Calculated properties

crystal	symmetry	case	method	remark	result	experimental value
CsMg2Cd2P3	R-3m, rhombohedral	-	DFT-LDA	-	electron effective mass m* 0.32 m_e	-
Ti2AgAl3	Cmmm	-1.5% biaxial strain in the (010) plane	GGA-PBEsol	-	lowest zone-centre optic mode frequency (negative when imaginary) 120.5 cm-1	-
CdZnSeTe	R3m, rhombohedral	-	Stillinger-Weber (force field)	-	lowest zone-centre optic mode frequency (negative when imaginary) 69.04 cm-1	-
TiGe	Pnma, orthorhombic	-	r²SCAN	doubtful	resistivity ρ at 300 K 30.1 μΩ·cm	resistivity 152.2 μΩ cm (298 K)
BaAuSn	P6_3/mmc, hexagonal	-	HSE	-	incompressibility 43 GPa	-
Ru7Rh	Cmm2, orthorhombic	-	HSE	doubtful: it includes the strain energy of another functional's geometry	formation energy from the elements 0.01 eV/atom	-
CuAg	Pmmn, orthorhombic	-	GGA-PBEsol	-	volume per atom 14.2 Å3/atom	-
WCo3Si4	R3	-	HSE	-	density of states within about 0.2 eV of the Fermi energy 0.270 states/eV per atom; Hill shear modulus 109.0 GPa; Young's modulus (Voigt–Reuss–Hill average) 280.3 GPa; elastic stiffness constant C11 362.1 GPa; elastic stiffness constant C12 128.5 GPa; elastic stiffness constant C13 144.3 GPa	-
Heusler ZrPd2In	-	-	MS2	-	density of states within about 0.2 eV of the Fermi energy 0.659 states/eV per atom; avg. Fermi velocity vF 4.034 10⁵ m/s	-
AuGeAs2	C2/m, monoclinic	+2% biaxial strain in the (100) plane	HSE	-	volume per atom 20.9 Å3/atom	-
YRuCoB2	I-4m2, tetragonal	-	r²SCAN	-	computed bandgap energy 0.00 eV	-
Ta2W2Re	I4mm	-	MS-B86bl	doubtful: it includes the strain energy of another functional's geometry	formation energy from the elements -0.18 eV/atom	-